| crystal | system | method | remark | result |
|---|---|---|---|---|
| 4H-SiC(0001) with one OH on every top-layer Si atom | ordered monolayer of the aminosilane C15H35NSi (O-H* + R-SiMe2(NMe2) → O-SiMe2R* + HNMe2, R = undecyl), 2.44 molecules/nm², 1 per cell | r2SCAN+rVV10 on rev-vdW-DF2 geometries | this kind of calculation missed its lab check; on the hexagonally stacked one of this polytype's two terraces; such changes were mostly too negative; the uncoated slab has two close forms, which differ in work function | change in work function after coating, taken as the vacuum-level step with band bending neglected -0.20 eV |
| pristine Ta(110) | ordered monolayer of the phosphonic acid C12H24F3O3P (R-PO(OH)2 → RPO3H* + ½ H2, R = 12,12,12-trifluorododecyl), 3.26 molecules/nm², 1 per cell | r2SCAN+rVV10 on rev-vdW-DF2 geometries | this kind of calculation missed its lab check; such changes were mostly too negative | coating-induced work function change -2.03 eV |
| adsorbate-free α-Al2O3(1-102) | ordered monolayer of the sulfonic acid C10H5F17O3S (R-SO3H → RSO3* + H*, R = 1H,1H,2H,2H-perfluorodecyl, H* on a surface anion), 2.74 molecules/nm², 2 per cell | rev-vdW-DF2 | this kind of calculation missed its lab check; such changes were mostly too negative | change in work function after coating, taken as the vacuum-level step with band bending neglected 0.19 eV |
| diamond(111):H at full coverage (one H per topmost C atom) | ordered monolayer of the alkene C20H40 (C-H* + R-CH=CH2 → C-CH2CH2R*, R = octadecyl), 5.21 molecules/nm², 2 per cell | r2SCAN+rVV10 on rev-vdW-DF2 geometries | this kind of calculation missed its lab check; such changes were mostly too negative | change in work function after coating, taken as the vacuum-level step with band bending neglected -0.42 eV |
| pristine Al(111) | ordered monolayer of the phosphonic acid C10H6F17O3P (R-PO(OH)2 → RPO3H* + ½ H2, R = 1H,1H,2H,2H-perfluorodecyl), 2.9 molecules/nm², 1 per cell | r2SCAN+rVV10 on rev-vdW-DF2 geometries | this kind of calculation missed its lab check; such changes were mostly too negative; a thicker slab binds a little more weakly | coating-induced work function change -0.16 eV |
| bare tetragonal SrTiO3(001), SrO-ended | ordered monolayer of the amine C8H19N (R-NH2 → RNH2*, R = octyl), 3.3 molecules per nm², 1 per cell | rev-vdW-DF2 | this kind of calculation missed its lab check; such changes were mostly too negative | change in work function after coating, taken as the vacuum-level step with band bending neglected 0.21 eV |
| pristine Cu(110) | ordered monolayer of the phosphonic acid C6H7O3P (R-PO(OH)2 → RPO3H* + ½ H2, R = phenyl), 4.46 molecules/nm², 2 per cell | optB88-vdW on rev-vdW-DF2 geometries | this kind of calculation missed its lab check; such changes were mostly too negative; noisy by about 0.05 eV; a thicker slab binds a little more weakly; a proton has passed between the heads, so the equation gives their average form | coating-induced work function change -1.27 eV |
| bare RuAl(110) | ordered monolayer of the carboxylic acid C5H10O2 (R-COOH → RCOO* + ½ H2, R = butyl), 3.19 molecules per nm², 2 per cell | BEEF-vdW on rev-vdW-DF2 geometries | this kind of calculation missed its lab check; r2SCAN+rVV10's magnetism here may be an artefact; such changes were mostly too negative | coating-induced work function change -1.05 eV |
| bare monoclinic ZrO2(001) | ordered monolayer of the phosphonic acid C8H19O3P (R-PO(OH)2 → RPO3H* + H*, R = octyl, H* on a surface anion), 3.73 molecules per nm², 1 per cell | optB88-vdW on rev-vdW-DF2 geometries | this kind of calculation missed its lab check; such changes were mostly too negative; the surface may rebuild to a lower form | change in work function after coating, taken as the vacuum-level step with band bending neglected -1.14 eV |
| bare rutile SnO2(110) | ordered monolayer of the phosphonic acid C11H23O3P (R-PO(OH)2 → RPO3H* + H*, R = undec-10-enyl, H* on a surface anion), 4.66 molecules per nm², 2 per cell | r2SCAN+rVV10 on rev-vdW-DF2 geometries | this kind of calculation missed its lab check; sensitive to the slab's thickness; such changes were mostly too negative; not every molecule is bonded to the surface; protons moved, so the layer isn't quite the equation's product | change in work function after coating, taken as the vacuum-level step with band bending neglected -1.81 eV |
| bare monoclinic HfO2(001) | ordered monolayer of the carboxylic acid C7HF5O2 (R-COOH → RCOO* + H*, R = pentafluorophenyl, H* on a surface anion), 3.79 molecules per nm², 2 per cell | optB88-vdW on rev-vdW-DF2 geometries | this kind of calculation missed its lab check; such changes were mostly too negative; the surface may rebuild to a lower form; includes a rearrangement of the surface | change in work function after coating, taken as the vacuum-level step with band bending neglected -0.84 eV |
| clean (10-10) facet of AlN | ordered monolayer of the thiol C12H10S (R-SH → RS* + H*, R = biphenyl-4-yl, H* on a surface anion), 2.59 molecules/nm², 2 per cell | optB88-vdW on rev-vdW-DF2 geometries | this kind of calculation missed its lab check; such changes were mostly too negative | change in work function after coating, taken as the vacuum-level step with band bending neglected -0.50 eV |
| pristine W(110) | ordered monolayer of the carboxylic acid C13H23F3O2 (R-COOH → RCOO* + ½ H2, R = 12,12,12-trifluorododecyl), 3.54 molecules/nm², 1 per cell | rev-vdW-DF2 | this kind of calculation missed its lab check; such changes were mostly too negative; a carboxylate has bent over, and binds through its carbon too | coating-induced work function change -0.24 eV |
| pristine Ir(111) | ordered monolayer of the carboxylic acid C3H6O2 (R-COOH → RCOO* + ½ H2, R = ethyl), 4.49 molecules/nm², 2 per cell | r2SCAN+rVV10 on rev-vdW-DF2 geometries | this kind of calculation missed its lab check; such changes were mostly too negative | coating-induced work function change -2.14 eV |
| clean (100) facet of TiC | ordered monolayer of the thiol C12H26S (R-SH → RS* + ½ H2, R = dodecyl), 3.57 molecules/nm², 1 per cell | r2SCAN+rVV10 on rev-vdW-DF2 geometries | this kind of calculation missed its lab check; such changes were mostly too negative | coating-induced work function change -1.88 eV |
| pristine Pt(111) | ordered monolayer of the phosphonic acid C7H9O3P (R-PO(OH)2 → RPO3H* + ½ H2, R = benzyl), 3.75 molecules/nm², 1 per cell | r2SCAN+rVV10 on rev-vdW-DF2 geometries | this kind of calculation missed its lab check; such changes were mostly too negative; includes a rearrangement of the surface | coating-induced work function change -1.95 eV |
| clean (110) facet of NiAl | ordered monolayer of the carboxylic acid C13H23F3O2 (R-COOH → RCOO* + ½ H2, R = 12,12,12-trifluorododecyl), 3.46 molecules/nm², 2 per cell | rev-vdW-DF2 | this kind of calculation missed its lab check; such changes were mostly too negative | coating-induced work function change -0.95 eV |
| clean (100) facet of MgO | ordered monolayer of the carboxylic acid C11H5F17O2 (R-COOH → RCOO* + H*, R = 1H,1H,2H,2H-perfluorodecyl, H* on a surface anion), 3.79 molecules/nm², 2 per cell | BEEF-vdW on rev-vdW-DF2 geometries | this kind of calculation missed its lab check; such changes were mostly too negative | change in work function after coating, taken as the vacuum-level step with band bending neglected 2.97 eV |
| pristine Ni(111) | ordered monolayer of the carboxylic acid C13H26O2 (R-COOH → RCOO* + ½ H2, R = dodecyl), 3.85 molecules/nm², 1 per cell | optB88-vdW on rev-vdW-DF2 geometries | this kind of calculation missed its lab check; such changes were mostly too negative; noisy by about 0.05 eV | coating-induced work function change -1.28 eV |
| uncoated rutile-phase TiO2(110) | ordered monolayer of the phosphonic acid C12H24F3O3P (R-PO(OH)2 → RPO3H* + H*, R = 12,12,12-trifluorododecyl, H* on a surface anion), 2.61 molecules/nm², 1 per cell | r2SCAN+rVV10 on rev-vdW-DF2 geometries | this kind of calculation missed its lab check; sensitive to the slab's thickness; such changes were mostly too negative | change in work function after coating, taken as the vacuum-level step with band bending neglected -0.89 eV |
| bare hexagonal La2O3(0001) | ordered monolayer of the carboxylic acid C7H6O2 (R-COOH → RCOO* + H*, R = phenyl, H* on a surface anion), 3.74 molecules per nm², 2 per cell | rev-vdW-DF2 | this kind of calculation missed its lab check; such changes were mostly too negative; includes a rearrangement of the surface | change in work function after coating, taken as the vacuum-level step with band bending neglected -1.27 eV |
| pristine (010) surface of β-Ga2O3 | ordered monolayer of the thiol C8H18S (R-SH → RS* + H*, R = octyl, H* on a surface anion), 1.46 molecules/nm², 1 per cell | rev-vdW-DF2 | this kind of calculation missed its lab check; such changes were mostly too negative | change in work function after coating, taken as the vacuum-level step with band bending neglected -1.31 eV |
| bare Ag(111) | ordered monolayer of the thiol C11H22S (R-SH → RS* + ½ H2, R = undec-10-enyl), 4.63 molecules per nm², 1 per cell | r2SCAN+rVV10 on rev-vdW-DF2 geometries | this kind of calculation missed its lab check; without the metal adatoms that real thiolates bind; such changes were mostly too negative | coating-induced work function change -0.12 eV |
| pristine Ti(0001) | ordered monolayer of the thiol C10H5F17S (R-SH → RS* + ½ H2, R = 1H,1H,2H,2H-perfluorodecyl), 2.25 molecules/nm², 1 per cell | optB88-vdW on rev-vdW-DF2 geometries | this kind of calculation missed its lab check; r2SCAN+rVV10's magnetism here may be an artefact; such changes were mostly too negative; noisy by about 0.05 eV; without spin, though the layer may be magnetic | coating-induced work function change -0.77 eV |